Calculated properties

Within PBEsol, lanthanum aluminum lead germanide (La2Al2Pb3Ge) (space group P3m1, No. 156) (under uniaxial strain of -0.8% in the [11-20] direction) is found to have a volume of 27 Å³ per atom.

Within MACE-MPA-0 (machine-learned potential), Ni5Co2Ag4 (space group Cm) (remark: without LO-TO splitting) is found to have a top optical phonon of 234 cm⁻¹.

magnesium copper nickel oxide (Mg5CuNi2O8) (space group P4/mmm, No. 123) was studied in r²SCAN (remark: doubtful), where its volume equals 9 Å³ per atom.

RbIrF6 (space group R-3m) was studied in r²SCAN, where its net moment equals 0.2 μB per atom.

Nb2MnAu9 intermetallic (space group P4/mmm, No. 123) was studied in PBEsol+DMFT, where its largest lasting moment of a d shell in the paramagnet equals 3.827 μB and its largest instantaneous moment of a d shell equals 3.889 μB.

Within r²SCAN, Ag3Rh3Ir6Al4 intermetallic (space group Cm, No. 8) (under 4 GPa) is found to have a longest distance from Al to its first shell of neighbours of 3.132 Å and a change in volume of -1.760 %.

Within MS2, TaCoNiPt intermetallic (space group F-43m, No. 216) is found to have a volume of 13 Å³ per atom.

SrGeP2O8 (space group C2/m) was studied in GLLB-SC, where its theoretical band gap equals 7.4 eV.

Within r2SCAN+D3(BJ), C16H28N2S2Zn (space group C2, No. 5) is found to have a mean electron mass of 3.13 electron masses.

Within PBEsol, MnCo2Al intermetallic (space group Fm-3m, No. 225) (+1.5% isotropic strain within the (001) plane) is found to have an orbital moment of the most magnetic element of 0.015 μB, an energy relative to the unstrained cell of 4.305 meV/atom and a mean in-plane stress, positive in tension of 4.104 GPa.

Within PBEsol, CsClF (space group I4/mmm, No. 139) is found to have a volume of 28 Å³ per atom.

zirconium titanium molybdenum silicide (ZrTiMo2Si2) (space group Pmn2_1, No. 31) was studied in r2SCAN+SOC, where its volume equals 16 Å³ per atom.

Within OFR2, scandium indium lead chloride (ScInPbCl6) (space group P312, No. 149) (under uniaxial strain of +1% in the [0001] direction) is found to have an energy relative to the unstrained cell of 0.462 meV/atom and a uniaxial stress, positive in tension of 0.111 GPa.

magnesium silver scandium selenide (MgAgScSe3) (space group Cm, No. 8) was studied in rSCAN (remark: doubtful), where its hole mass (harmonic mean over directions) equals 1.355 m_e.

Within r2SCAN+D3(BJ), In2Ga2SSe5 (space group P-3m1) is found to have an energy of formation of -0.6 eV per atom.

Sc3PtAu2 (space group P4/mmm) was studied in HSE06 (remark: doubtful), where its density of states within about 0.2 eV of the Fermi level equals 0.485 states/eV per atom.

CaAgTeCl (space group R-3m, No. 166) was studied in PET-MAD-S 1.6+D3(BJ) (machine-learned potential), where its bulk modulus equals 47 GPa.

Within r2SCAN+rVV10, H8Ni3P2O12 (space group P21/c) (remark: doubtful) is found to have a hole mass (harmonic mean over directions) of 6.769 m_e.

In7GaTe3Se5 (space group P3m1, No. 156) (under 3 GPa) was studied in PBEsol0, where its theoretical smallest direct gap equals 1.206 eV.

Within LDA, BaCrF6 (space group R-3m) (spins alternating (10-11) planes) is found to have a net moment of 0.0 μB per atom.

Rb2Ge3Te5 (space group C2/m, No. 12) was studied in HSE06, where its theoretical band gap equals 0.3 eV.

Within PET-MAD-S 1.6 (machine-learned potential), Ti6IrCu intermetallic (space group I4/mmm, No. 139) is found to have a lowest optical phonon at the zone centre (negative if imaginary) of 83.77 cm⁻¹.

KScC2O6 (space group R-3, No. 148) (keeping the KTlC2O6 lattice) was studied in r²SCAN, where its onset of strong absorption (10 per μm) equals 5.152 eV, its reflectance at 589 nm equals 6.550 %, its refractive index at 589 nm equals 1.688, its extinction coefficient at 589 nm equals 0.000, its refractive index at 193 nm equals 1.897 and its extinction coefficient at 193 nm equals 0.912.

Within PBEsol, EuAgTeF (space group P4/nmm) (+1.5% uniaxial strain along [110]) is found to have a lattice constant a of 4.243 Å, a lattice constant c of 9.384 Å, a density of 7.991 g/cm³, a mean distance to the nearest neighbour of 2.684 Å, a shortest distance from Te to its first shell of neighbours of 2.859 Å and a longest distance from Te to its first shell of neighbours of 2.859 Å.